PET-OMAD-S (machine-learned potential) predicts that cubic scandium antimonide ScSb (Fm-3m) (keeping the ScBi lattice) has a shear modulus (VRH average) of 32.12 GPa, a Hill-averaged Young's modulus of 80.20 GPa, a C11 of 123.3 GPa, a C12 of 18.12 GPa and a C44 of 22.83 GPa. PBE gives Sr2AsH (P4/mmm) a shear modulus (VRH average) of 24.98 GPa, a Hill-averaged Young's modulus of 60.78 GPa, a C11 of 77.97 GPa, a C12 of 27.67 GPa, a C13 of 7.19 GPa and a C33 of 82.67 GPa. WC gives rhombohedral ordered SnSe0.5S1.5 (R-3m) a shear modulus (VRH average) of 24.59 GPa, a Hill-averaged Young's modulus of 60.74 GPa, a C11 of 70.45 GPa, a C12 of 20.29 GPa and a C13 of 19.77 GPa. PBEsol gives trigonal AsIn3PSb (P3m1) a shear modulus (VRH average) of 24.00 GPa, a Hill-averaged Young's modulus of 62.51 GPa, a C11 of 87.95 GPa, a C12 of 37.33 GPa, a C13 of 30.88 GPa and a C33 of 99.61 GPa. LDA predicts that orthorhombic Ge2O8SiZr (Cmm2) has a shear modulus (VRH average) of 131.5 GPa and a Hill-averaged Young's modulus of 336.1 GPa. SevenNet-0 (machine-learned potential) gives monoclinic GeIn2O7Si (Cm) a shear modulus (VRH average) of 48.08 GPa, a Hill-averaged Young's modulus of 128.8 GPa, a ν (Hill average) of 0.340, a polycrystalline longitudinal sound velocity of 6.193 km/s, a transverse acoustic velocity vT in polycrystalline form of 3.051 km/s and a Debye temperature from elastic constants of 434.6 K. r2SCAN predicts that trigonal indium gallium aluminum arsenide InGa2Al3As6 (P31m) has a shear modulus (VRH average) of 41.68 GPa, a Hill-averaged Young's modulus of 104.7 GPa, a C11 of 132.9 GPa, a C12 of 48.09 GPa and a C13 of 32.05 GPa. rev-vdW-DF2 gives TiSSe (P3m1) (on the lattice of HfSSe) a shear modulus (VRH average) of 16.57 GPa, a Hill-averaged Young's modulus of 36.69 GPa, a C11 of 79.21 GPa, a C12 of 9.99 GPa and a C13 of -0.50 GPa. PET-OMAD-S+D3(BJ) (machine-learned potential) predicts that cubic CsPbF3 (Pm-3m) has a shear modulus (VRH average) of 17.36 GPa, a Hill-averaged Young's modulus of 46.26 GPa, a C11 of 98.72 GPa, a C12 of 19.69 GPa, a C44 of 9.26 GPa and a ν (Hill average) of 0.333. PET-OMAD-S (machine-learned potential) gives cubic cadmium tin sulfide Cd3SnS4 (Pm-3m) a shear modulus (VRH average) of 31.99 GPa, a Hill-averaged Young's modulus of 83.85 GPa, a ν (Hill average) of 0.310, a polycrystalline longitudinal sound velocity of 4.434 km/s, a transverse acoustic velocity vT in polycrystalline form of 2.325 km/s and a Debye temperature from elastic constants of 282.9 K. SevenNet-0 (machine-learned potential) predicts that hexagonal WCo intermetallic (P-6m2) (keeping the WRu lattice) has a shear modulus (VRH average) of 11.92 GPa, a Hill-averaged Young's modulus of 34.24 GPa, a C11 of 136.5 GPa, a C12 of 116.4 GPa, a C13 of 69.85 GPa and a C33 of 84.69 GPa. PBE+D3(BJ) gives monoclinic InSe a shear modulus (VRH average) of 18.73 GPa, a Hill-averaged Young's modulus of 47.33 GPa and a structural energy difference relative to the P-6m2 form of -2.33 meV per atom. PET-OMAD-S (machine-learned potential) predicts that rhombohedral lead cadmium sulfide PbCdS2 (R-3m) (keeping the PbCdSe2 lattice) has a shear modulus (VRH average) of 12.38 GPa, a Hill-averaged Young's modulus of 33.74 GPa, a C11 of 61.85 GPa, a C12 of 34.44 GPa, a C13 of 25.82 GPa and a C33 of 73.30 GPa. MACE-MPA-0 (machine-learned potential) predicts that cubic gold indium cobalt selenide AuInCo4Se8 (F-43m) has a shear modulus (VRH average) of 26.79 GPa, a Hill-averaged Young's modulus of 72.28 GPa, a C11 of 105.4 GPa, a C12 of 66.97 GPa and a C44 of 33.45 GPa. PBE gives BaSnSO6 (F-43m) a shear modulus (VRH average) of 86.42 GPa, a Hill-averaged Young's modulus of 208.3 GPa, a C11 of 233.6 GPa, a C12 of 59.74 GPa, a C44 of 86.09 GPa and a ν (Hill average) of 0.205. MACE-MPA-0 (machine-learned potential) gives TaVN2 (Imm2) a shear modulus (VRH average) of 123.6 GPa, a Hill-averaged Young's modulus of 328.4 GPa, a ν (Hill average) of 0.329, a polycrystalline longitudinal sound velocity of 6.675 km/s, a transverse acoustic velocity vT in polycrystalline form of 3.370 km/s and a Debye temperature from elastic constants of 523.6 K.